Relaxed structures from a DFT study of these cases:
- an O vacancy with added F near the interface of amorphous HfO2 on amorphous SiO2 (model 2)
- an O vacancy near the interface of amorphous HfO2 on amorphous SiO2 (model 2)

They can include metastable forms and reference structures, such as a clean host or a free molecule. Learned potentials proposed many of the starting structures, and made any amorphous part.

A periodic cell (Hf40O149Si35, charge -1, net moment 1 μB), relaxed in HSE06:
224
Lattice="11 0 0 0 11 0 0 0 24.807" pbc="T T T"
Hf 7.702 1.771 0.402
O 4.947 9.353 0.433
O 7.249 8.031 0.483
O 2.417 9.905 0.45
Hf 1.373 0.736 0.676
O 0.729 7.706 0.691
O 8.784 3.285 1.02
Hf 6.521 4.534 0.994
O 5.259 6.205 1.108
O 4.391 3.921 1.286
Hf 8.565 9.295 1.358
Hf 4.468 1.948 1.523
Hf 10.523 4.211 1.469
Hf 3.294 5.598 1.617
O 0.289 2.214 1.652
O 8.05 0.222 1.826
O 6.405 2.549 1.824
Hf 5.393 8.024 1.853
O 3.358 7.78 1.978
O 1.53 4.507 2.146
Hf 1.529 8.707 2.166
O 0.673 10.67 2.267
O 9.922 8.569 2.518
O 2.731 1.299 2.556
O 7.326 5.225 2.579
O 5.102 0.418 2.725
O 6.885 9.1 2.835
O 10.24 5.465 3.01
O 1.151 7.229 3.543
Hf 6.915 0.128 3.584
Hf 0.666 1.396 3.551
O 3.234 5.644 3.674
O 5.422 7.098 3.939
Hf 1.251 5.139 4.032
Hf 10.123 7.303 4.014
Hf 3.672 0.205 4.19
O 2.368 9.614 4.169
O 0.02 3.19 4.402
Hf 7.142 5.447 4.468
O 8.243 7.147 4.619
O 7.504 1.655 4.72
O 10.22 0.764 4.819
O 5.299 10.16 4.878
O 2.013 1.278 5.02
O 5.457 4.352 4.978
O 7.99 9.986 4.967
O 4.469 1.84 5.087
Hf 6.558 8.45 5.099
O 10.746 8.856 5.316
O 8.042 3.959 5.368
Hf 4.26 5.963 5.409
O 0.003 5.992 5.498
O 2.428 4.471 5.636
Hf 9.432 2.566 5.679
Hf 6.184 2.656 5.963
Hf 1.702 8.961 5.964
O 6.309 6.542 6.131
Hf 2.914 2.677 6.225
O 3.045 7.463 6.214
Hf 9.511 10.344 6.176
O 2.881 10.384 6.857
O 6.057 0.894 7.097
O 8.926 1.093 7.12
O 6.034 8.846 7.077
O 9.981 3.845 7.225
O 4.54 3.125 7.267
Hf 0.061 5.593 7.394
O 0.36 10.107 7.499
O 4.376 5.69 7.647
Hf 4.842 10.315 7.64
Hf 7.444 7.415 7.713
O 8.878 9.048 7.66
O 1.83 2.141 7.793
O 7.146 3.26 7.785
O 1.005 7.543 7.773
O 9.416 6.548 8.06
O 1.822 5.03 8.228
Hf 2.977 6.86 8.346
Hf 1.691 0.203 8.697
Hf 7.295 1.263 8.756
Hf 5.343 4.168 8.803
O 7.019 5.546 8.812
O 3.881 8.642 8.848
Hf 10.472 8.559 8.768
Hf 8.721 4.301 8.949
O 3.6 0.542 9.117
O 6.045 10.641 9.211
Hf 1.476 3.446 9.491
O 10.733 4.608 9.538
O 7.103 8.106 9.541
O 5.855 2.375 9.747
O 8.834 2.434 9.678
O 0.539 1.555 9.792
O 3.463 3.501 9.994
O 1.691 9.595 10.11
O 10.251 10.031 10.197
O 8.046 0.15 10.408
O 2.9 6.739 10.418
O 10.729 7.439 10.447
O 5.164 5.348 10.468
Hf 4.423 1.363 10.837
O 8.652 5.388 10.769
Hf 6.554 9.6 10.848
Hf 9.847 0.984 10.852
Hf 6.819 6.481 10.903
Hf 3.49 8.705 10.872
O 5.321 7.976 11.32
O 4.577 10.351 11.285
Hf 10.615 5.441 11.432
Hf 3.438 5.003 11.559
Hf 0.255 9 11.732
O 2.706 1.666 11.844
O 7.923 8.079 11.84
O 9.984 3.412 11.977
O 0.373 0.405 12.25
O 5.97 1.258 12.158
O 8.659 1.361 12.729
O 4.741 3.933 12.727
O 2.135 8.987 12.674
O 6.53 5.889 12.788
O 0.329 7.05 12.759
Si 1.634 1.183 12.94
O 7.256 10.145 12.916
Si 7.132 0.779 13.08
Si 8.93 2.972 13.099
O 7.443 3.52 13.085
O 9.815 9.379 13.063
O 2.724 5.939 13.218
Si 8.317 8.864 13.169
Si 6.119 4.467 13.371
O 0.33 4.9 13.718
Si 1.289 6.248 13.816
O 1.151 2.415 13.877
O 2.377 0.203 14.004
Si 2.308 9.621 14.181
O 9.668 3.082 14.541
O 7.948 8.145 14.547
O 6.903 1.075 14.634
Si 0.233 3.511 14.575
O 3.67 8.992 14.736
O 6.046 4.48 14.999
O 1.08 9.307 15.208
O 1.303 6.795 15.35
O 8.308 5.759 15.666
O 5.903 9.903 15.758
Si 6.072 0.49 15.87
Si 8.474 7.371 15.857
O 4.589 1.143 15.993
Si 4.605 8.979 16.031
O 0.721 3.896 16.057
O 9.997 7.802 16.058
Si 0.579 8.047 16.109
Si 7.108 4.765 16.166
O 5.107 7.487 16.314
O 7.668 3.389 16.795
O 2.644 2.508 17.052
O 7.578 7.777 17.15
O 6.894 0.897 17.196
O 3.788 9.512 17.311
Si 4.073 1.866 17.356
Si 1.357 3.384 17.441
O 6.349 5.484 17.4
Si 6.146 7.066 17.483
O 0.9 8.264 17.685
Si 6.832 2.415 17.771
O 5.264 2.868 17.806
O 0.172 2.585 18.222
O 1.882 4.538 18.464
O 3.899 0.81 18.563
Si 3.586 10.248 18.732
O 5.536 7.457 18.889
Si 0.812 9.066 19.109
O 7.465 2.378 19.224
O 2.078 10.043 19.195
O 10.546 10.065 19.267
O 9.604 4.317 19.538
Si 10.59 3.021 19.676
O 4.555 9.659 19.865
Si 2.046 4.418 20.088
O 8.162 10.918 20.104
Si 5.197 8.24 20.244
Si 8.156 1.501 20.375
O 9.743 1.871 20.397
O 0.797 8.088 20.39
O 3.505 3.885 20.514
O 7.836 6.205 20.499
O 9.029 8.466 20.463
Si 9.457 10.006 20.466
O 0.888 3.383 20.58
Si 9.046 5.17 20.805
O 1.823 5.824 20.794
O 4.239 7.321 21.142
O 6.546 8.509 21.054
Si 7.896 7.66 21.234
O 10.27 6.066 21.288
Si 0.683 6.808 21.366
O 5.945 4.09 21.607
O 7.357 1.883 21.711
Si 4.366 3.946 21.884
O 9.982 10.385 21.94
O 8.543 4.172 21.967
Si 7.193 3.37 22.353
O 4.17 2.46 22.564
O 3.941 5.283 22.721
Si 4.294 6.894 22.71
O 8.224 7.554 22.811
O 0.882 7.118 22.921
O 3.852 10.718 23.182
O 5.779 7.028 23.285
O 3.449 8.073 23.469
Si 9.901 10.837 23.497
Si 4.184 1.244 23.622
O 8.746 0.915 23.787
O 0.322 0.498 23.886
O 6.889 3.223 23.926
Si 7.231 7.036 23.984
Si 3.672 9.471 24.28
Si 0.924 6.51 24.438
O 7.613 5.606 24.519
O 9.565 9.631 24.527
O 5.46 1.209 24.636
O 3.049 1.676 24.743
O 10.833 5.33 24.709
O 2.373 5.871 24.727

A periodic cell (FHf40O149Si35, charge +1), relaxed in r2SCAN:
225
Lattice="11 0 0 0 11 0 0 0 24.807" pbc="T T T"
O 3.12 1.663 0.038
Hf 7.717 1.742 0.318
O 4.967 9.374 0.429
O 7.257 8.04 0.456
O 2.436 9.873 0.47
Hf 1.405 0.699 0.674
O 0.759 7.645 0.696
O 8.719 3.316 1.039
Hf 6.669 4.52 1.043
O 5.337 6.147 1.121
Hf 8.656 9.234 1.282
O 4.588 3.812 1.454
Hf 10.548 4.16 1.48
Hf 4.529 1.828 1.642
O 0.289 2.172 1.649
Hf 3.389 5.507 1.643
O 8.258 0.179 1.706
Hf 5.413 8.015 1.802
O 6.545 2.169 2.045
O 3.391 7.715 1.969
O 1.576 4.444 2.164
Hf 1.56 8.657 2.152
O 0.659 10.618 2.24
O 9.912 8.466 2.517
O 2.752 1.213 2.609
O 7.42 5.236 2.655
O 6.849 9.174 2.822
O 5.103 0.234 2.88
O 10.265 5.431 3.015
Hf 7.071 0.343 3.325
Hf 0.686 1.339 3.538
O 1.18 7.19 3.578
O 3.281 5.596 3.699
O 5.459 7.128 3.897
Hf 1.277 5.114 4.032
Hf 10.151 7.251 4.041
O 2.307 9.598 4.168
Hf 3.633 0.149 4.305
O 0.021 3.143 4.383
Hf 7.21 5.464 4.545
O 7.588 1.718 4.695
O 10.241 0.701 4.803
O 8.283 7.233 4.852
Hf 6.537 8.54 4.933
O 7.944 10.092 4.866
O 4.489 1.863 5.029
O 5.527 4.382 4.994
O 2 1.286 5.063
O 5.02 9.919 5.208
O 10.765 8.819 5.28
O 8.127 4.005 5.437
Hf 4.285 5.976 5.431
O 0.006 5.921 5.518
Hf 9.467 2.518 5.661
O 2.407 4.503 5.707
Hf 6.217 2.642 5.939
Hf 1.705 8.93 5.966
O 6.297 6.601 6.145
Hf 9.489 10.286 6.12
Hf 2.945 2.694 6.202
O 3.099 7.463 6.227
O 2.896 10.425 6.842
O 6.039 0.861 7.024
O 6.486 8.884 6.959
O 8.927 0.997 7.113
O 4.58 3.093 7.23
O 10.073 3.71 7.243
Hf 0.163 5.476 7.411
O 0.368 10.088 7.417
Hf 4.972 10.129 7.395
O 4.42 5.636 7.649
O 9.007 8.856 7.584
Hf 7.556 7.279 7.695
O 1.937 2.152 7.835
O 7.172 3.183 7.77
O 1.053 7.455 7.761
O 9.44 6.33 8.026
O 1.91 4.972 8.37
Hf 3.026 6.797 8.392
Hf 1.679 0.217 8.576
Hf 7.288 1.171 8.7
O 4.018 8.623 8.665
Hf 5.337 4.059 8.821
O 7.101 5.466 8.79
Hf 10.612 8.566 8.784
Hf 8.796 4.212 8.889
O 6.093 10.476 9.045
O 3.452 0.241 9.453
O 7.047 7.983 9.476
Hf 1.657 3.316 9.598
O 10.782 4.547 9.563
O 0.516 1.504 9.743
O 5.894 2.241 9.744
O 8.832 2.364 9.658
O 3.614 3.258 9.837
O 1.5 9.446 9.854
O 10.148 9.996 10.213
O 7.95 0.126 10.443
O 5.224 5.373 10.396
O 2.91 6.984 10.437
O 10.696 7.4 10.447
Hf 3.441 9.082 10.569
Hf 9.82 0.949 10.837
O 8.689 5.417 10.807
Hf 6.942 6.442 10.804
Hf 6.566 9.595 10.786
Hf 4.384 1.483 10.924
F 1.582 4.63 11.279
O 5.111 7.929 11.349
Hf 10.625 5.467 11.392
O 4.772 10.419 11.351
O 2.524 1.837 11.751
O 7.832 8.108 11.81
Hf 0.208 8.999 11.763
O 10.026 3.438 11.921
Hf 4.145 6.114 11.987
O 0.333 0.378 12.221
O 5.831 1.488 12.351
O 2.15 9.134 12.511
O 8.56 1.479 12.663
O 7.462 3.799 12.844
O 4.65 4.227 12.795
O 6.223 6.09 12.757
O 0.28 7.098 12.786
Si 1.559 1.238 12.908
O 7.192 10.213 12.875
Si 8.891 3.084 13.001
O 9.735 9.391 13.037
Si 7.061 0.85 13.098
Si 8.223 8.91 13.158
Si 6.107 4.562 13.379
O 2.748 6.343 13.4
O 0.446 4.911 13.686
O 2.436 0.281 13.888
O 0.979 2.364 13.906
Si 1.238 6.344 13.896
Si 2.364 9.691 14.064
O 9.56 3.272 14.469
O 7.849 8.143 14.505
Si 0.166 3.561 14.576
O 3.727 9.072 14.634
O 6.996 1.109 14.675
O 6.237 4.514 14.98
O 1.131 9.329 15.077
O 1.108 6.811 15.441
O 8.418 5.864 15.733
O 5.921 9.958 15.765
Si 6.107 0.546 15.894
Si 8.458 7.5 15.869
O 4.625 1.21 15.954
O 9.925 8.114 16.02
Si 4.6 9.046 15.986
O 0.635 3.903 16.069
Si 0.531 8.187 16.094
Si 7.234 4.83 16.21
O 5.079 7.539 16.269
O 7.736 3.453 16.881
O 2.631 2.537 16.976
O 7.529 7.882 17.142
O 6.902 0.961 17.233
O 3.745 9.576 17.247
Si 4.075 1.929 17.312
Si 1.334 3.378 17.427
O 6.372 5.551 17.367
Si 6.112 7.125 17.454
O 0.888 8.386 17.657
Si 6.828 2.482 17.811
O 5.259 2.945 17.772
O 0.173 2.562 18.233
O 3.905 0.866 18.518
O 1.883 4.521 18.451
Si 3.584 10.304 18.691
O 5.481 7.47 18.864
Si 0.816 9.13 19.116
O 2.087 10.102 19.204
O 7.399 2.422 19.295
O 10.54 10.119 19.261
O 9.601 4.317 19.538
Si 10.586 3.017 19.683
O 4.571 9.705 19.81
Si 2.046 4.413 20.075
O 8.13 10.938 20.135
Si 5.177 8.276 20.215
Si 8.131 1.523 20.408
O 9.721 1.883 20.417
O 0.805 8.126 20.39
O 9.02 8.482 20.425
Si 9.441 10.026 20.444
O 3.498 3.863 20.523
O 7.833 6.21 20.468
O 0.88 3.394 20.591
O 1.836 5.842 20.745
Si 9.054 5.189 20.796
O 6.531 8.515 21.034
O 4.216 7.373 21.136
Si 7.887 7.67 21.193
O 10.275 6.098 21.276
Si 0.705 6.819 21.345
O 5.938 4.125 21.63
O 7.363 1.903 21.775
Si 4.354 3.962 21.892
O 10.011 10.372 21.915
O 8.541 4.218 21.99
Si 7.191 3.411 22.364
O 4.188 2.496 22.634
O 3.904 5.306 22.704
Si 4.287 6.906 22.689
O 8.223 7.552 22.779
O 0.945 7.053 22.921
O 3.873 10.751 23.214
O 5.775 6.998 23.286
O 3.455 8.074 23.486
Si 9.987 10.803 23.465
Si 4.224 1.27 23.673
O 8.837 0.892 23.797
O 0.407 0.47 23.853
O 6.891 3.249 23.955
Si 7.237 7.035 23.952
Si 3.687 9.477 24.273
Si 0.985 6.447 24.438
O 9.671 9.57 24.481
O 7.656 5.63 24.557
O 5.526 1.209 24.684
O 10.893 5.259 24.721
O 2.437 5.813 24.781

A periodic cell (FHf40O149Si35, net moment 1 μB), relaxed in r2SCAN:
225
Lattice="11 0 0 0 11 0 0 0 24.807" pbc="T T T"
Hf 7.73 1.754 0.308
O 4.979 9.366 0.44
O 7.269 8.019 0.494
O 2.441 9.885 0.453
Hf 1.415 0.726 0.676
O 0.759 7.658 0.694
O 8.74 3.313 1.008
Hf 6.632 4.489 1.058
O 5.344 6.168 1.16
Hf 8.627 9.269 1.31
O 4.535 3.836 1.391
Hf 10.544 4.186 1.447
Hf 4.52 1.856 1.601
O 0.294 2.204 1.638
Hf 3.384 5.549 1.61
O 8.253 0.233 1.722
Hf 5.428 8.037 1.861
O 6.519 2.274 1.978
O 3.385 7.755 1.958
O 1.571 4.484 2.132
Hf 1.551 8.69 2.151
O 0.668 10.658 2.235
O 9.964 8.546 2.484
O 2.751 1.261 2.568
O 7.387 5.173 2.662
O 6.886 9.228 2.811
O 5.113 0.291 2.864
O 10.268 5.472 2.96
Hf 7.063 0.344 3.352
Hf 0.666 1.377 3.539
O 3.271 5.657 3.647
O 1.169 7.243 3.59
O 5.426 7.183 3.926
Hf 1.272 5.162 3.991
Hf 10.106 7.289 3.992
O 2.28 9.633 4.16
Hf 3.631 0.175 4.282
O 0.017 3.188 4.38
Hf 7.164 5.514 4.533
O 8.233 7.247 4.642
O 7.556 1.781 4.679
O 10.197 0.753 4.784
O 7.862 10.165 4.935
O 1.996 1.296 5.04
O 4.471 1.89 5.047
O 5.475 4.403 5.011
Hf 6.496 8.586 5.101
O 10.668 8.853 5.298
O 4.963 10.049 5.278
O 8.096 4.061 5.439
Hf 4.262 6.024 5.385
O 10.964 5.966 5.468
O 2.432 4.519 5.612
Hf 9.437 2.586 5.654
Hf 6.187 2.679 5.944
Hf 1.627 8.941 5.939
O 6.27 6.634 6.132
Hf 9.439 10.355 6.142
Hf 2.922 2.728 6.181
O 3.013 7.469 6.202
O 2.752 10.357 6.903
O 6.057 0.922 7.058
O 8.909 1.111 7.104
O 6.136 8.898 7.152
O 4.524 3.134 7.271
O 10.007 3.824 7.258
Hf 0.047 5.608 7.358
O 0.277 10.106 7.485
Hf 4.81 10.31 7.522
O 4.38 5.708 7.648
O 8.848 9.038 7.636
O 1.795 2.177 7.739
Hf 7.438 7.426 7.707
O 7.14 3.287 7.774
O 0.97 7.543 7.758
O 9.401 6.529 8.061
O 1.806 5.018 8.185
Hf 2.96 6.867 8.322
Hf 1.664 0.141 8.667
Hf 7.27 1.269 8.729
Hf 5.352 4.189 8.779
O 7.023 5.561 8.821
O 3.877 8.626 8.828
Hf 10.436 8.568 8.752
Hf 8.72 4.298 8.912
O 3.565 0.572 9.046
O 5.981 10.685 9.19
Hf 1.488 3.371 9.348
O 7.098 8.117 9.537
O 10.745 4.615 9.573
O 0.512 1.549 9.743
O 5.827 2.395 9.72
O 8.81 2.453 9.675
O 3.416 3.554 9.982
O 1.681 9.58 10.073
O 10.238 10.029 10.19
O 8.036 0.14 10.363
O 2.878 6.687 10.395
O 10.695 7.433 10.441
O 5.193 5.335 10.496
Hf 9.834 0.986 10.829
Hf 4.415 1.312 10.767
O 8.63 5.415 10.802
Hf 6.53 9.63 10.807
Hf 6.812 6.52 10.916
Hf 3.47 8.665 10.856
F 1.454 4.414 11.34
O 5.307 7.967 11.317
O 4.53 10.328 11.261
Hf 10.497 5.488 11.407
Hf 3.547 4.981 11.594
Hf 0.24 9.012 11.738
O 2.711 1.696 11.781
O 7.942 8.089 11.819
O 9.987 3.41 11.955
O 5.966 1.244 12.099
O 0.387 0.411 12.215
O 8.649 1.353 12.696
O 0.304 7.059 12.748
O 2.134 8.978 12.653
O 4.788 3.965 12.783
O 6.553 5.924 12.809
Si 1.656 1.194 12.898
O 7.23 10.144 12.894
Si 7.115 0.779 13.053
Si 8.952 2.954 13.091
O 7.475 3.54 13.078
O 9.805 9.413 13.057
O 2.715 5.953 13.179
Si 8.307 8.877 13.159
Si 6.182 4.498 13.417
O 0.318 4.916 13.735
O 1.189 2.445 13.82
Si 1.281 6.262 13.808
O 2.423 0.212 13.943
Si 2.342 9.63 14.158
O 9.698 3.043 14.529
O 7.948 8.14 14.529
O 6.888 1.105 14.601
Si 0.256 3.507 14.567
O 3.698 8.99 14.72
O 6.108 4.498 15.036
O 1.114 9.342 15.194
O 1.332 6.822 15.332
O 8.37 5.771 15.678
O 5.934 9.903 15.728
Si 8.507 7.394 15.848
Si 6.083 0.494 15.851
O 4.594 1.129 15.982
O 0.747 3.876 16.05
O 10.026 7.854 16.016
Si 4.638 8.974 16.02
Si 0.611 8.078 16.095
Si 7.178 4.779 16.206
O 5.151 7.482 16.307
O 7.727 3.393 16.823
O 2.646 2.467 17.061
O 7.62 7.807 17.145
O 6.92 0.902 17.17
O 3.83 9.504 17.311
Si 4.094 1.858 17.352
Si 1.367 3.359 17.443
O 6.419 5.504 17.437
Si 6.192 7.086 17.491
O 0.933 8.264 17.673
Si 6.854 2.413 17.768
O 5.285 2.88 17.77
O 0.168 2.576 18.221
O 1.902 4.518 18.457
O 3.963 0.804 18.57
Si 3.614 10.247 18.733
O 5.583 7.495 18.893
Si 0.837 9.072 19.097
O 7.449 2.359 19.239
O 10.548 10.049 19.236
O 2.088 10.072 19.166
O 9.596 4.309 19.538
Si 10.588 3.015 19.677
O 4.545 9.65 19.897
Si 2.059 4.403 20.083
O 8.166 10.903 20.126
Si 5.219 8.241 20.262
Si 8.157 1.489 20.387
O 9.743 1.865 20.407
O 0.832 8.099 20.388
O 3.511 3.847 20.518
O 7.841 6.203 20.508
O 9.046 8.453 20.477
Si 9.476 9.993 20.45
O 0.886 3.385 20.582
Si 9.062 5.174 20.808
O 1.855 5.821 20.775
O 4.276 7.286 21.146
O 6.557 8.514 21.098
O 10.296 6.069 21.279
Si 7.907 7.654 21.251
Si 0.717 6.805 21.353
O 5.958 4.104 21.59
O 7.364 1.884 21.732
Si 4.38 3.931 21.882
O 10.051 10.376 21.909
O 8.559 4.186 21.988
Si 7.199 3.386 22.343
O 4.223 2.452 22.591
O 3.937 5.258 22.725
Si 4.317 6.862 22.715
O 8.247 7.521 22.83
O 0.938 7.093 22.916
O 3.895 10.719 23.198
O 5.801 6.956 23.316
O 3.489 8.059 23.474
Si 9.981 10.817 23.463
Si 4.243 1.239 23.648
O 8.833 0.916 23.755
O 0.399 0.478 23.864
O 6.884 3.234 23.924
Si 7.256 7.002 24.004
Si 3.704 9.46 24.28
Si 0.981 6.473 24.428
O 9.621 9.601 24.48
O 7.673 5.595 24.592
O 5.534 1.187 24.666
O 10.895 5.277 24.68
O 2.439 5.844 24.739
O 3.126 1.661 24.794

A periodic cell (FHf40O149Si35, charge +1), relaxed in r2SCAN:
225
Lattice="11 0 0 0 11 0 0 0 24.807" pbc="T T T"
O 3.12 1.674 0.012
Hf 7.707 1.775 0.301
O 4.952 9.4 0.445
O 7.237 8.058 0.488
O 2.417 9.894 0.45
Hf 1.402 0.736 0.672
O 0.733 7.666 0.708
O 8.707 3.34 1.044
Hf 6.65 4.521 1.093
O 5.331 6.175 1.164
Hf 8.623 9.288 1.271
O 4.548 3.842 1.434
Hf 10.524 4.204 1.463
Hf 4.515 1.863 1.618
O 0.279 2.217 1.643
Hf 3.373 5.548 1.615
O 8.231 0.23 1.712
Hf 5.399 8.052 1.832
O 6.523 2.251 2.016
O 3.367 7.759 1.954
O 1.551 4.495 2.149
Hf 1.545 8.7 2.146
O 0.649 10.664 2.238
O 9.886 8.534 2.5
O 2.739 1.261 2.587
O 7.38 5.248 2.706
O 5.1 0.306 2.894
O 6.815 9.238 2.855
O 10.243 5.492 2.986
Hf 7.06 0.39 3.343
Hf 0.657 1.39 3.531
O 1.142 7.261 3.602
O 3.255 5.676 3.655
O 5.401 7.213 3.924
Hf 1.253 5.177 4.002
Hf 10.092 7.311 4.014
O 2.283 9.641 4.157
Hf 3.607 0.193 4.292
O 0.01 3.2 4.392
Hf 7.181 5.534 4.587
O 7.55 1.8 4.7
O 10.189 0.766 4.782
O 8.23 7.31 4.825
O 7.867 10.165 4.926
O 1.98 1.311 5.048
O 5.497 4.436 5.036
Hf 6.45 8.624 5.011
O 4.46 1.898 5.062
O 10.694 8.886 5.27
O 4.945 10.002 5.266
Hf 4.237 6.022 5.394
O 8.12 4.085 5.462
O 10.949 5.973 5.486
O 2.433 4.537 5.622
Hf 9.441 2.592 5.667
Hf 1.637 8.954 5.937
Hf 6.174 2.674 5.966
Hf 9.454 10.368 6.129
Hf 2.908 2.738 6.192
O 6.242 6.686 6.157
O 3.022 7.48 6.21
O 2.788 10.377 6.883
O 6.032 0.913 7.063
O 8.901 1.092 7.114
O 6.329 8.951 7.056
O 4.515 3.135 7.277
O 10.027 3.792 7.277
Hf 0.045 5.587 7.371
O 8.899 8.93 7.542
O 0.295 10.111 7.473
Hf 4.846 10.26 7.529
O 4.371 5.696 7.655
O 1.807 2.173 7.756
O 7.135 3.277 7.782
Hf 7.445 7.374 7.761
O 0.966 7.53 7.757
O 9.367 6.45 8.075
O 1.805 5.007 8.2
Hf 2.958 6.857 8.33
Hf 1.688 0.147 8.659
Hf 7.272 1.252 8.734
Hf 5.334 4.171 8.799
O 7.008 5.549 8.823
O 3.931 8.613 8.797
Hf 10.461 8.573 8.754
Hf 8.722 4.288 8.926
O 3.593 0.548 9.055
O 6.025 10.623 9.162
Hf 1.484 3.361 9.372
O 7.114 8.093 9.531
O 10.744 4.603 9.589
O 0.518 1.535 9.747
O 5.822 2.37 9.721
O 8.81 2.437 9.675
O 3.423 3.545 9.992
O 1.683 9.549 10.03
O 10.238 10.024 10.18
O 8.034 0.133 10.374
O 2.889 6.695 10.392
O 10.688 7.426 10.434
O 5.193 5.324 10.51
Hf 9.833 0.981 10.837
Hf 4.404 1.323 10.793
O 8.622 5.409 10.811
Hf 3.471 8.672 10.848
Hf 6.534 9.625 10.826
Hf 6.803 6.503 10.956
O 4.546 10.328 11.249
F 1.46 4.418 11.344
O 5.305 7.963 11.302
Hf 10.494 5.479 11.425
Hf 3.546 4.98 11.615
Hf 0.238 9.006 11.743
O 2.688 1.701 11.779
O 7.92 8.093 11.825
O 9.984 3.398 11.951
O 5.957 1.244 12.111
O 0.385 0.392 12.212
O 2.144 8.984 12.632
O 8.643 1.351 12.7
O 0.306 7.059 12.744
O 4.778 3.951 12.793
O 6.526 5.92 12.833
Si 1.643 1.188 12.906
O 7.224 10.146 12.9
O 9.796 9.403 13.046
Si 7.107 0.783 13.069
Si 8.943 2.953 13.09
O 7.468 3.544 13.054
O 2.712 5.959 13.183
Si 8.296 8.876 13.17
Si 6.172 4.481 13.435
O 0.315 4.913 13.721
O 1.16 2.432 13.828
Si 1.277 6.261 13.815
O 2.427 0.208 13.935
Si 2.347 9.626 14.152
O 9.679 3.058 14.529
O 7.936 8.133 14.531
O 6.886 1.113 14.613
Si 0.241 3.51 14.573
O 3.702 8.986 14.711
O 6.112 4.469 15.049
O 1.109 9.332 15.171
O 1.325 6.816 15.337
O 8.36 5.769 15.681
O 5.926 9.916 15.731
Si 6.073 0.506 15.865
Si 8.501 7.39 15.855
O 4.584 1.144 15.981
O 0.731 3.889 16.049
O 10.02 7.853 16.002
Si 4.633 8.983 16.023
Si 0.604 8.08 16.094
Si 7.174 4.775 16.223
O 5.147 7.493 16.314
O 7.725 3.397 16.852
O 2.63 2.483 17.053
O 6.903 0.912 17.186
O 7.618 7.809 17.15
Si 4.077 1.873 17.35
O 3.811 9.518 17.302
Si 1.352 3.373 17.446
O 6.406 5.511 17.44
Si 6.187 7.094 17.497
O 0.918 8.28 17.67
Si 6.833 2.423 17.788
O 5.268 2.894 17.772
O 0.15 2.594 18.224
O 1.888 4.531 18.459
O 3.942 0.818 18.565
Si 3.599 10.26 18.727
O 5.585 7.504 18.901
Si 0.821 9.085 19.097
O 2.076 10.079 19.168
O 10.533 10.064 19.234
O 7.409 2.372 19.267
O 9.575 4.326 19.545
Si 10.57 3.032 19.68
O 4.538 9.666 19.888
Si 2.042 4.418 20.085
O 8.147 10.92 20.142
Si 5.21 8.26 20.261
Si 8.137 1.506 20.405
O 9.722 1.884 20.413
O 0.813 8.114 20.392
Si 9.461 10.013 20.449
O 3.493 3.861 20.525
O 7.826 6.223 20.515
O 9.034 8.473 20.487
O 0.867 3.403 20.586
Si 9.047 5.193 20.813
O 1.841 5.837 20.779
O 4.263 7.307 21.147
O 6.541 8.532 21.112
O 10.281 6.085 21.29
Si 7.893 7.674 21.255
Si 0.702 6.82 21.356
O 5.939 4.124 21.605
O 7.357 1.904 21.762
Si 4.359 3.953 21.887
O 10.043 10.4 21.907
O 8.541 4.215 22.003
Si 7.184 3.412 22.354
O 4.204 2.478 22.61
O 3.911 5.278 22.731
Si 4.302 6.878 22.711
O 8.232 7.538 22.838
O 0.926 7.102 22.925
O 3.878 10.746 23.204
O 5.784 6.957 23.327
O 3.478 8.074 23.481
Si 9.986 10.837 23.455
Si 4.231 1.263 23.658
O 8.831 0.924 23.782
O 0.398 0.509 23.856
O 6.876 3.271 23.944
Si 7.239 7.022 24.005
Si 3.682 9.481 24.272
Si 0.962 6.484 24.434
O 9.65 9.61 24.474
O 7.673 5.635 24.635
O 5.527 1.213 24.677
O 10.875 5.289 24.699
O 2.418 5.853 24.759
